Simulation summary

Crystal	Symmetry	Theory	Softest optical mode frequency at the Γ point (r2SCAN, negative for an unstable mode) [1/cm]	Highest zone-centre mode frequency from r²SCAN, neglecting LO–TO splitting [1/cm]	Lowest phonon frequency at cell-doubling wave vectors from r2SCAN (negative values denote imaginary modes) [1/cm]	Wavenumber of the largest imaginary mode at the r²SCAN level (written as negative, 0 if absent) [1/cm]	Highest frequency in the r²SCAN phonon dispersion [1/cm]	Mean vibrational frequency from the r²SCAN functional [1/cm]
cubic Ta₃RhGe₂C	Fd3̄m	r2SCAN, harmonic	79	680	57	0	680	221